Calculated properties

At the r²SCAN+rVV10 level, the etch step *TiBr2 + *Br → TiBr3(g) (the Ti is an adatom, and takes Br from the terrace) on Ti(0001) with 3.4 Br/nm² on the terrace (1.19 nm² slab cell) (remark: r2SCAN+rVV10's magnetism here may be an artefact) shows a ZPVE correction to the reaction barrier of -0.02 eV.